{"formula": "CaLaPd4Si4", "sg": "P4/mmm", "xc": "r2SCAN meta-GGA", "K0 [GPa]": 121}
{"formula": "YIrC", "sg": "P42/mmc", "xc": "r2SCAN meta-GGA", "K0 [GPa]": 150}
{"formula": "In2Ni4Sr", "sg": "No. 140", "xc": "r2SCAN meta-GGA", "K0 [GPa]": 86}
{"formula": "Ag4NiSc5", "sg": "No. 123", "xc": "r2SCAN meta-GGA", "K0 [GPa]": 93}
{"formula": "In3BiS6", "sg": "No. 11", "xc": "r2SCAN+rVV10", "K0 [GPa]": 40}
{"formula": "SnCa2S3", "sg": "No. 164", "xc": "r2SCAN meta-GGA", "K0 [GPa]": 60}
{"formula": "Ag6ZnSb", "sg": "P4/mmm", "xc": "r2SCAN meta-GGA", "K0 [GPa]": 93}
{"formula": "InAuAgCa", "sg": "No. 216", "xc": "r2SCAN meta-GGA", "K0 [GPa]": 68}
{"formula": "PtNi3Si2", "sg": "No. 99", "xc": "r2SCAN meta-GGA", "K0 [GPa]": 217}
{"formula": "Sr2Si5N8", "sg": "No. 31", "xc": "r2SCAN meta-GGA", "K0 [GPa]": 169}
{"formula": "AlAgZr2", "sg": "No. 123", "xc": "r2SCAN meta-GGA", "K0 [GPa]": 109}
{"formula": "RhFeMgO4", "sg": "No. 91", "xc": "r2SCAN+U", "K0 [GPa]": 181}
{"formula": "C24H20N2O10Pb2", "sg": "P-1", "xc": "r2SCAN+rVV10", "K0 [GPa]": 18}
{"formula": "Ru2SrBa3O9", "sg": "No. 15", "xc": "r2SCAN meta-GGA", "K0 [GPa]": 95}
{"formula": "Ga3Pu", "sg": "No. 166", "xc": "r2SCAN meta-GGA", "K0 [GPa]": 75}
{"formula": "RuNbTa2", "sg": "No. 123", "xc": "r2SCAN meta-GGA", "K0 [GPa]": 232}
{"formula": "AgMo3O14P2", "sg": "No. 11", "xc": "r2SCAN+U", "K0 [GPa]": 65}
{"formula": "AuPd2Y8", "sg": "No. 12", "xc": "r2SCAN meta-GGA", "K0 [GPa]": 56}
{"formula": "C6H4O2N2", "sg": "No. 2", "xc": "r2SCAN+rVV10", "K0 [GPa]": 13}
{"formula": "Co3Ti2Si", "sg": "No. 194", "xc": "r2SCAN meta-GGA", "K0 [GPa]": 214}
{"formula": "GaIn4Mg3", "sg": "No. 139", "xc": "r2SCAN meta-GGA", "K0 [GPa]": 47}
{"formula": "C8H20Br2CoO6", "sg": "No. 2", "xc": "r2SCAN+rVV10", "K0 [GPa]": 15}
{"formula": "Au2RhNb2", "sg": "No. 71", "xc": "r2SCAN meta-GGA", "K0 [GPa]": 202}
{"formula": "Nb6GaGe", "sg": "Pm-3", "xc": "r2SCAN meta-GGA", "K0 [GPa]": 179}
{"formula": "TlI3", "sg": "No. 62", "xc": "r2SCAN+rVV10", "K0 [GPa]": 16}
{"formula": "rocksalt SnSb", "sg": "No. 225", "xc": "r2SCAN+rVV10", "K0 [GPa]": 61}
{"formula": "K4PbNp3O12", "sg": "Im-3m", "xc": "r2SCAN meta-GGA", "K0 [GPa]": 104}
{"formula": "anti-Th3P4-type La4Sb3", "xc": "r2SCAN+rVV10", "K0 [GPa]": 60}
{"formula": "AuLa2As", "sg": "No. 63", "xc": "r2SCAN+rVV10", "K0 [GPa]": 68}
{"formula": "Ga2Sr", "sg": "No. 191", "xc": "r2SCAN meta-GGA", "K0 [GPa]": 48}
{"formula": "Al3CuLa3Ge2", "sg": "No. 189", "xc": "r2SCAN meta-GGA", "K0 [GPa]": 72}
{"formula": "TiZr3Sb2As2", "sg": "No. 156", "xc": "r2SCAN meta-GGA", "K0 [GPa]": 113}